crystal, case, theory, remark, result
tetragonal (P42/nmc) ZrO2:Sr with Sr at a cation-site fraction of 3.12% and compensating V_O at an O-site fraction of 1.56%, "clamped to the polar phase's (111) plane at +1% biaxial strain, in its own lowest orientation, one quasi-random Zr31SrO63 cell", LDA, not checked against measurements, average ion-clamped dielectric constant ε∞ 5.49
"surface reaction SiClCH3(a) → CH3(a) + SiCl(a) over Ni-terminated Ni2Si(100) (δ phase, axes b < a < c)", -, rev-vdW-DF2, not checked against measurements, reaction energy with each species adsorbed separately 0.46 eV
InGaZnO4 with an amorphous structure, "Ga atom (bonded to 4 O; 3.74 Å from the defect) at an O vacancy (charge 0; the missing O was bonded to 1 Ga and 3 Zn; nearest metals Ga at 1.5 Å, Zn at 1.5 Å, Zn at 2.6 Å, Zn at 2.7 Å and Ga at 3.6 Å)", LAK on r²SCAN geometries, such values missed their lab check; a learned potential made the glass, ⁷¹Ga quadrupole coupling constant (C_Q) 15.2 MHz
NiAl(110) with 1.1 Cl per nm² on the terrace, "etch step *NiCl + *Cl → NiCl2(g) (the Ni is an adatom, and takes Cl from the terrace), 0.92 nm² cell", r²SCAN+rVV10, not checked against measurements; the saddle may be that of another motion, activation energy 0.23 eV